First-principles data

low-cristobalite SiO2(101) (single-silanol coverage: 4.9 nm⁻²), band of the Hf-O stretch of O bonded to Hf and Si (mixed with the symmetric Si-Cl stretch of Cl bonded to Si; skeletal bend at Si bonded to three Cl and O; one mode per cell) at the reacting site after the step Hf-O-H* + SiCl4 → Hf-O-SiCl3* + HCl (earlier: HfCl4 binds at O-H and loses Cl as HCl, then H2O replaces the grafted group's Cl with OH, releasing HCl (three times)), A_cell = 1.6 nm² / PBEsol (remark: such values missed their lab check in r2SCAN+rVV10; another conformer than in r2SCAN+rVV10; the product may have lower forms) / harmonic vibrational frequency 536 cm^-1